Calculated properties

With LDA (VWN), we obtain for a neutral Ni-on-Pt antisite (NiPt) in Fe3PtNi4 [I4/mmm, #139] (32-atom supercell) an electronic density of states near the Fermi level (within about 0.4 eV) of 0.936 states/eV per atom, a spin polarisation in the vicinity of the Fermi level of -55.82 %, a net spin magnetization integrated over the cell of 45.55 μ_B and a maximum local spin moment of 2.790 μ_B.
Calculations on W3Ge [Pm-3n, #223] with r2SCAN+SOC yield an electronic density of states near the Fermi level (within about 0.4 eV) of 0.442 states/eV per atom.